First-principles data

- TiN (Fm-3m), [010]-oriented step edge on the (100) face, unreconstructed monolayer-high step modeled by a (601) vicinal slab with 12.6 Å terraces, at the N site having 4 neighbors within a radius of 2.53 Å: PBEsol outward displacement from the bulk site (normal to the vicinal surface) 0.06 Å, mean change in its bond lengths from the bulk -0.5 %
- Mo (Im-3m), [001]-oriented step edge on the (110) face, unreconstructed monolayer-high step modeled by a (210) vicinal slab with 6.6 Å terraces, at the Mo site having 8 neighbors within a radius of 3.25 Å: PBEsol outward displacement from the bulk site (normal to the vicinal surface) -0.22 Å, mean change in its bond lengths from the bulk -3.4 %, centre of its occupied d states (relative to the Fermi level) -2.14 eV
- CoSi2, [11-2]-oriented open step edge on the (111) face, fluorite-type, stepped (132) surface, no reconstruction, full Si-Co-Si terrace termination, terrace width = 7.5 Å, step height = 1 layer, minimum-energy edge (PBEsol, mid-range μ), CN_min = 5 (Si), Si excess = 1 per period vs bulk + terraces, avg. over Co with CN = 7 (r_cut = 2.76 Å): PBEsol outward displacement from the bulk site (normal to the vicinal surface) 0.04 Å, mean change in its bond lengths from the bulk -0.3 %, centre of its occupied d states (relative to the Fermi level) -2.21 eV
- AlNi (Pm-3m), [1-11]-oriented step edge on the (110) face, unreconstructed monolayer-high step modeled by a (5 4 -1) vicinal slab with 10.5 Å terraces, at the Al site having 8 neighbors within a radius of 2.98 Å: PBEsol outward displacement from the bulk site (normal to the vicinal surface) -0.07 Å, mean change in its bond lengths from the bulk -0.7 %
- Cu (Fm-3m), open step along [11-2] on the (111) surface, unreconstructed, one layer high, from the vicinal (354) surface with terraces 10.1 Å wide, for the Cu atom with 6 neighbours within 3.03 Å: PBEsol outward displacement from the bulk site (normal to the vicinal surface) -0.14 Å, mean change in its bond lengths from the bulk -2.8 %, centre of its occupied d states (relative to the Fermi level) -2.33 eV
- Al2MgO4 (Fd-3m), (100)-oriented surface, spinel structure, 16.2 Å slab, relaxed in the 1×1 cell, a corrugated cut whose sides interlock by 0.22 Å, with O outermost on both sides, for the outermost O atom: r²SCAN (remark: the slab may have begun to change phase, so it may depend on the thickness) outward displacement from the bulk site 0.19 Å, lateral displacement from the bulk site 0.27 Å, Bader charge -1.63 e, shortest O-Al distance 1.681 Å
- RuAl (Pm-3m), step along [011] on the Al-ended (100) surface, unreconstructed, one layer high, from the vicinal (3 -1 1) surface with terraces 6.3 Å wide, second lowest-energy edge termination in PBEsol at midway chemical potentials, whose least coordinated atom is Al with 4 neighbours, with 1 more Al atom per period than the crystal and its terraces would have, for the Al atom with 8 neighbours within 3.09 Å: PBEsol outward displacement from the bulk site (normal to the vicinal surface) -0.18 Å, mean change in its bond lengths from the bulk -2.7 %
- Ru (P63/mmc), step along [-12-10] on the (10-10) surface, unreconstructed, terrace ending in a close pair of planes, one layer high, from the vicinal (40-41) surface with terraces 16.9 Å wide, second lowest-energy edge termination in PBEsol, whose least coordinated atom is Ru with 6 neighbours, for the Ru atom with 6 neighbours within 3.15 Å: PBEsol outward displacement from the bulk site (normal to the vicinal surface) -0.24 Å, mean change in its bond lengths from the bulk -4.0 %, centre of its occupied d states (relative to the Fermi level) -2.46 eV